r²SCAN+D3(BJ) run on MgSc2SiO6 in No. 148 finished: conduction-band effective mass = 1.89 m_e
HISS+SOC run on SrPbMgO2ICl in No. 8 finished: conduction-band effective mass = 0.70 m_e
HLE16 run on Hf2ZrSnSe8 in No. 156 finished: conduction-band effective mass = 0.69 m_e
LDA run on NaNCO in R3m finished: conduction-band effective mass = 0.65 m_e
WC run on PbCd3TeSSe2 in No. 8 finished: conduction-band effective mass = 0.29 m_e
r2SCAN run on TlIn4I2Br3 in No. 44 (remark: doubtful) finished: conduction-band effective mass = 0.29 m_e
r2SCAN run on CdInAlSe4 in No. 82 finished: conduction-band effective mass = 0.18 m_e
r2SCAN run on AuAlSe2 in No. 13 finished: conduction-band effective mass = 0.23 m_e